Simulation summary

Crystal	Case	Method	Remark	log10 of the uptake selectivity for Ru(0001) over SiOCH (ratio of rates) at 250 °C	log10 of the uptake selectivity for Ru(0001) over SiOCH (ratio of rates) at 350 °C
bare Ru(0001) versus methylated amorphous SiO2 (a model of SiOCH), with 2.8 Si-CH3 and 1.4 OH per nm²	initial uptake of bis(ethylcyclopentadienyl)ruthenium after the inhibitor 3-hexyne (100 Pa; a layer with a one-molecule gap in each cell wherever it stays), precursor at 10 Pa	transition-state theory on optB88-vdW//r²SCAN+rVV10 (no better than guessing on published processes)	r2SCAN+rVV10 missed its lab check on sticking probabilities; first steps on ideal surfaces, not a film's selectivity; one patch of a glass that a learned potential made; the slab may have a lower form; this approach missed its lab check on selectivity; uptake on Ru(0001) is rough; uptake on SiOCH may be too high	9.2	6.9